Computed values

Task: estimate the rev-vdW-DF2 result for PbSnI4 (R-3m).
Answer: lowest Γ-point phonon frequency excluding acoustic modes (imaginary reported as negative) 19.12 1/cm

Task: estimate the PBE result for orthorhombic perovskite BaTiO3 (ε_biax = +1.5% in the (001) plane).
Answer: lowest Γ-point phonon frequency excluding acoustic modes (imaginary reported as negative) -171.0 1/cm, one-third of the trace of the high-frequency dielectric tensor 5.513 and orientationally averaged refractive index in the long-wavelength limit 2.348
In the lab, unstrained BaTiO3 (P4mm) shows an electronic permittivity of 5.8 (square of refractive index). In the lab, unstrained BaTiO3 (orthorhombic, Amm2) shows a refractive index of 2.395 (at 589 nm, least principal value).

Task: estimate the PBE result for InBAsSb (P3m1, #156).
Answer: lowest Γ-point phonon frequency excluding acoustic modes (imaginary reported as negative) 44.10 1/cm

Task: estimate the MACE-MPA-0 (machine-learned potential) result for TiVO4 (I-4m2).
Answer: lowest Γ-point phonon frequency excluding acoustic modes (imaginary reported as negative) 26.29 1/cm

Task: estimate the SevenNet-0 (machine-learned potential) result for MgCoTe4 (P21/c, #14).
Answer: lowest Γ-point phonon frequency excluding acoustic modes (imaginary reported as negative) 38.60 1/cm

Task: estimate the PBEsol result for a 2D sheet of BiSbS3.
Answer: lowest Γ-point phonon frequency excluding acoustic modes (imaginary reported as negative) 48.39 1/cm

Q: What does MACE-MPA-0 (machine-learned potential) give for PbRu2ZrO6 (P4/mmm, #123)?
A: The lowest Γ-point phonon frequency excluding acoustic modes (imaginary reported as negative) is -228.3 1/cm.

Task: estimate the r2SCAN result for Al4N3P (P-43m, #215).
Answer: lowest Γ-point phonon frequency excluding acoustic modes (imaginary reported as negative) 254.6 1/cm

Task: estimate the PET-OMat-S (machine-learned potential) result for ordered In0.875Al0.125P (P-42m, #111).
Answer: lowest Γ-point phonon frequency excluding acoustic modes (imaginary reported as negative) 59.92 1/cm

Q: What does PBEsol give for ordered Cd0.8Hg0.2S (Imm2, #44) (+3% (001) biaxial strain, out-of-plane dimension fixed)?
A: The lowest Γ-point phonon frequency excluding acoustic modes (imaginary reported as negative) is 31.87 1/cm.

Task: estimate the GFN1-xTB (tight binding) result for TaW2ZrS8 (Pmm2, #25).
Answer: lowest Γ-point phonon frequency excluding acoustic modes (imaginary reported as negative) 20.15 1/cm

Task: estimate the PBE result for ordered AlP0.5Sb0.5 (P-4m2, #115) (+1.2% uniaxial strain parallel to [100]).
Answer: lowest Γ-point phonon frequency excluding acoustic modes (imaginary reported as negative) 99.14 1/cm

Task: estimate the PET-MAD-S 1.6 (machine-learned potential) result for Ge9Si2C5 (Pm, #6).
Answer: lowest Γ-point phonon frequency excluding acoustic modes (imaginary reported as negative) 49.43 1/cm

Q: What does AM05 give for CsPbBr2Cl (P4/mmm, #123) (ε_biax = +2% in the (110) plane)?
A: The lowest Γ-point phonon frequency excluding acoustic modes (imaginary reported as negative) is -33.98 1/cm.

Task: estimate the SevenNet-l3i5 (machine-learned potential) result for AgHg2GaS4 (Pmn21, #31).
Answer: lowest Γ-point phonon frequency excluding acoustic modes (imaginary reported as negative) 24.03 1/cm

Task: estimate the PET-OMat-S (machine-learned potential) result for AgNa2N (P4/mmm).
Answer: lowest Γ-point phonon frequency excluding acoustic modes (imaginary reported as negative) 55.84 1/cm